First-principles data

| formula | space group | theory | absolute value of the Seebeck coefficient S at n = 10¹⁸ cm⁻³ (n-type, same model) [μV/K] | electron density-of-states effective mass (HSE06) [m0] |
|---|---|---|---|---|
| ZnAlSbTe | R3m, No. 160 | PBEsol, with HSE06's band energies | 240 | 0.17 |